## MgHgO2 (R-3m)
HSE06 results
HSE06 bulk modulus: 103 GPa
shear modulus (HSE06): 30 GPa
E (HSE06): 82 GPa